| Compound | Case | Theory | Remark | Mean Rh–Ta bond distance across the interface between added atoms and substrate [angstrom] |
|---|---|---|---|---|
| thin melt-quenched Ta cap on face-centered cubic Rh(100) | layer with 26 atoms nm⁻², mean of 2 structures, cell cross-section 116 Å² | r2SCAN | a learned potential made the layer | 2.80 |